DFT results

aqueous [Ru(CH4N2O)(H2O)5]³⁺, octahedral, doublet, ligand bound by 1 carbonyl O; ligand, in any protonation state: urea | B3LYP-D4/C-PCM with no outer waters | r(O–H) for the most positive H 0.975 angstrom | vibrational zero-point energy 511.5 kJ mol⁻¹ | ligancy of Ru 6
F/Ru(0001) with 5.3 F atoms nm⁻² adsorbed on the originally clean surface, 0.76 nm² cell | r2SCAN+rVV10 (remark: this method missed its lab check on level shifts) | work function Φ 5.90 eV | change in work function from the unmodified surface 0.83 eV
indium gallium zinc oxide InGaZnO4 [P2/m, No. 10], pair made of a Li-for-Zn substitution and a Si-for-Ga substitution, Ga and Zn ordered in rows, charge +1, spin 1/2, about C1 symmetry, nucleus: Ga with 5 O at 1.87 to 2.08 Å, 1.92 Å from the atom with the most spin | PBEsol on HSE06 geometries (remark: the isotropic part lacks core polarization) | isotropic hyperfine parameter a(⁶⁹Ga) -70.1 MHz | ⁶⁹Ga anisotropic hyperfine parameter b (A∥ = a + 2b) -0.91 MHz
gas-phase silylation Rh(C2H4)2(acac) + SiH4 → Rh(C2H4)2(SiH3) + Hacac, Hacac: acetylacetone (enol), acac: acetylacetonate | r2SCAN-D4//ωB97X-D3(BJ) (remark: not checked against measurements) | ΔH_r(T = 298 K) 69.0 kJ mol⁻¹
amorphous oxide with a metal composition of In:Ga:Zn = 1:1:2, Zn atom (neighbours O at 1.97, 1.98 and 2.01 Å; nearest metal Zn at 2.74 Å; 1.86 Å from the defect) with the most spin in its sphere at an O vacancy (charge +1; the missing O was bonded to 1 In, 1 Ga and 2 Zn; nearest metals Zn at 1.9 Å, Zn at 1.9 Å, In at 2.2 Å, Ga at 2.9 Å and Ga at 3.6 Å) | LAK on r2SCAN geometries (remark: not checked against measurements; a learned potential made the glass; it may ionize in a larger cell; the isotropic part lacks core polarization; this form is never the stable one in HSE06) | isotropic HFCC of ⁶⁷Zn 243 MHz | ⁶⁷Zn hyperfine tensor eigenvalue closest to zero 232 MHz | ⁶⁷Zn hyperfine principal value (intermediate in magnitude) 236 MHz | ⁶⁷Zn hyperfine tensor eigenvalue of greatest magnitude 262 MHz
amorphous oxide with a metal composition of In:Ga:Zn = 2:1:1, O atom (bonded to 2 In and 2 Ga; to 2 In and 1 Ga without the defect; 2.78 Å from the defect) at an O vacancy holding one H (charge -1; as H on metal; the missing O was bonded to 2 In and 2 Zn; nearest metals Zn at 1.5 Å, Zn at 2.1 Å, In at 2.5 Å, In at 2.5 Å and In at 2.9 Å) | r²SCAN (remark: not checked against measurements; a learned potential made the glass; it may ionize in a larger cell; metals trap two of the electrons, and in HSE06 such forms are almost never as stable as charge +1; includes a lasting rearrangement of the glass; without the cell's charged background, about 0.2 eV higher per unit of positive charge; with the core hole its sign may differ) | initial-state O 1s core-level shift (CLS) from the mean O binding energy in the defect-free film 0.13 eV | defect-induced initial-state shift in the O 1s binding energy of the same atom 0.37 eV
gas-phase reaction Ir(hfac)(chd) → Ir(chd) + hfac, chd: 1,3-cyclohexadiene, hfac: hexafluoroacetylacetonato | PBE0-D3(BJ) (remark: not checked against measurements) | reaction enthalpy for bond cleavage at 298 K 527.6 kJ mol⁻¹ | ΔrS(298 K, 1 bar) 229 J/(mol K)
anatase TiO2 with 1 Gd for Ti and 1 interstitial H in 8 formula units, lowest arrangement found, stress-free, space group P1, the ideal anatase cell's axes a ≤ b, single domain at 0 K and fixed strain | GGA-PBEsol (remark: the same calculation in r2SCAN+rVV10 missed its lab check; the cell is polar, so this may be a frozen ferroelectric's response) | effective k value along b over ±1 MV/cm 63.6 | polarisation response to a 1 MV/cm field along b, in the less polarisable sense 5.37 μC/cm2 | stored energy density U under an electric field of 1 MV/cm in the less polarizable sense along b 2.45 J/cm³ | b-axis polarization induced by a 1 MV/cm field of the softer polarity 5.71 μC/cm2 | energy storage density at 1 MV/cm along b, in the softer direction 2.63 J/cm³
Pt(MeCp)Me3 adsorbed on Ge(100)-(2×1), with one H on each dimer atom, coverage 0.78 per nm², intact | rev-vdW-DF2//r2SCAN+rVV10 (remark: not checked against measurements) | adsorption energy (negative if bound) -0.47 eV
Si0.5Ge0.5(100)-(2×1), with one Cl on each dimer atom, etch step (*Ge)2SiCl2 + HCl(g) → (*Ge)SiCl3 + *GeH (HCl breaking the Si-Ge back bond; once the site has reacted with 1 HCl), at the Si that starts bonded to Cl at 2.05, Cl at 2.07, Ge at 2.40 and Ge at 2.41 Å, whose 2.41 Å bond breaks, 1.22 nm² cell | transition-state theory on HSE06-D3(BJ)//r2SCAN+rVV10 (remark: r2SCAN+rVV10 missed its lab check on barriers; includes the strain of a crowded layer; one random arrangement of the alloy) | log10 of the reaction rate per free site in s⁻¹ from the gas phase at 1 Torr and 25 °C -23.1 | log10 of the reaction rate per free site in s⁻¹ from the gas phase at 1 Torr and 250 °C -12.2 | log10 of the reaction rate per free site in s⁻¹ from the gas phase at 1 Torr and 600 °C -6.2 | base-10 logarithm of the first-order rate constant in s⁻¹ for reaction of the adsorbed reactant at 25 °C -17.5 | base-10 logarithm of the first-order rate constant in s⁻¹ for reaction of the adsorbed reactant at 250 °C -5.6
amorphous In-Ga-Zn oxide (In:Ga:Zn = 5:1:3), Ga atom (bonded to 4 O; 3.53 Å from the defect) at an O vacancy (charge 0; the missing O was bonded to 2 In, 1 Ga and 1 Zn; nearest metals Ga at 1.7 Å, Zn at 1.7 Å, In at 2.5 Å, In at 3.0 Å and Ga at 3.5 Å) | r²SCAN (remark: not checked against measurements; a learned potential made the glass; with the core hole its sign may differ) | initial-state Ga 1s core-level shift (CLS) from the mean Ga binding energy in the defect-free film -0.04 eV | defect-induced initial-state shift in the Ga 1s binding energy of the same atom -0.04 eV
TiCl4 adsorbed on Si-terminated TiSi(210) (axes b < c < a) | detailed balance with unit sticking on r2SCAN+rVV10//rev-vdW-DF2 (remark: the same calculation in rev-vdW-DF2 missed its lab check on binding energies) | lg(k_des/s⁻¹) at T = 200 °C -8.0 | lg(k_des/s⁻¹) at T = 300 °C -3.6 | lg(k_des/s⁻¹) at T = 400 °C -0.6
isolated slab with 8 metal-atom layers built from bulk non-polar Pbcn HfO2 in the (111) orientation, indexed on a 4.9 × 5.7 × 5.2 Å cell, bare | r2SCAN+rVV10 (remark: not checked against measurements) | average nearest-neighbour bond length in cation plane 1 counted inwards from the surface (mean of upper and lower faces) 2.046 angstrom | average nearest-neighbour bond length in cation plane 2 counted inwards from the surface (mean of upper and lower faces) 2.080 angstrom | average nearest-neighbour bond length in cation plane 3 counted inwards from the surface (mean of upper and lower faces) 2.080 angstrom | average nearest-neighbour bond length in cation plane 4 counted inwards from the surface (mean of upper and lower faces) 2.082 angstrom
tetragonal (P42/nmc) Hf0.5Zr0.5O2 with Be on 6.25% of the cation sites and compensating vacancies on 3.12% of the O sites, stress-free, one quasi-random Hf15Zr15Be2O62 cell | HSE06 (remark: not checked against measurements; the tetragonal cell is distorted, and is tetragonal only on average) | calculated band gap (counting any defect levels) 5.61 eV
an O dangling bond (backed by two Hf) with added H near the interface of amorphous HfO2 on monolayer WSe2, 1.4 Å into the amorphous HfO2 from interface 2 | HISS (remark: one site in one model; a lower structure may be missing; not checked against measurements) | binding energy (positive if bound) relative to a free H atom (Fermi level at the VBM of monolayer WSe2) 3.83 eV | binding energy (positive if bound) relative to a free H atom (Fermi level at mid-gap of monolayer WSe2) 2.92 eV | binding energy (positive if bound) relative to a free H atom (Fermi level at the CBM of monolayer WSe2) 2.01 eV
wurtzite InN [P63mc], H on N's site, charge +2, no free-carrier scattering, averaged over directions | PBEsol (partly with r2SCAN force constants) + T-matrix and Boltzmann transport (remark: the same calculation in r2SCAN missed its lab check on dopants that give free carriers; the defect's scattering is probably a little low; the host's gap nearly or wholly closes in this functional; rough, as an atom is too loosely held to be harmonic) | critical defect concentration for a 10% drop in κ_L at 300 K 2.3e+18 per cm³ | critical defect concentration for a 50% drop in κ_L at 300 K 3.9e+19 per cm³